Computed values

In2AlSbAs2 (space group I-4m2) | DFT-PBE | lowest ω_opt(Γ) (< 0 if imaginary): 40.91 1/cm
MnAl2B6 (space group C2/m) | MACE-MPA-0 (machine-learned potential) | lowest ω_opt(Γ) (< 0 if imaginary): 134.2 1/cm
NaBiF2Br2 (space group P4mm), (001) plane strained biaxially by +2% | DFT-PBE | lowest ω_opt(Γ) (< 0 if imaginary): -58.87 1/cm
half-Heusler GdNiSb | DFT-r2SCAN | lowest ω_opt(Γ) (< 0 if imaginary): 156.1 1/cm
SrMg2Tl (space group P4/mmm) | DFT-PBEsol | lowest ω_opt(Γ) (< 0 if imaginary): 66.65 1/cm
FeZn3Ni3Ge (space group P4mm) | MACE-MPA-0 (machine-learned potential) | lowest ω_opt(Γ) (< 0 if imaginary): 87.67 1/cm
HfPtSi (space group Pnma), +1.5% biaxial strain in the (001) plane, other dimensions held | DFT-PBEsol | lowest ω_opt(Γ) (< 0 if imaginary): 68.22 1/cm
MgB2TiO6 (space group R-3) | MACE-MPA-0 (machine-learned potential) | lowest ω_opt(Γ) (< 0 if imaginary): 221.0 1/cm